Calculated properties

crystal  case  theory  remark  gain of s electrons in the atom's sphere (relative to the same atom without the defect)
amorphous Ga-Zn mixed oxide with a molar Ga-to-Zn ratio of 1:1  Ga atom (with a share of the trapped electrons; neighbours O at 1.86, 1.87 and 1.89 Å; nearest metal Ga at 2.58 Å; 2.88 Å from the defect) at interstitial H (charge -1; as a hydroxyl; nearest metals Zn at 2.6 Å, Ga at 2.6 Å, Zn at 2.7 Å, Zn at 2.8 Å and Ga at 2.9 Å)  r2SCAN meta-GGA  a learned potential made the glass; metals trap two of the electrons  0.06